First-principles data

According to PBEsol on rescaled r2SCAN geometries, (111) cleavage through a layer of substitutional Sb on Rh sites in Rh (Fm-3m) (Sb areal density 4.0 nm⁻², i.e. 1 per 4 in-plane primitive cells, uncharged cell, interlayer spacing 2.19 Å at the cut) (remark: the same calculation in r2SCAN missed its lab check) has a relaxed ΔW_sep per Sb atom (bulk-to-surface E_seg, negative if embrittling) of -1.58 eV and a relative shift of the relaxed separation work from the pure-crystal value of -20.8 %.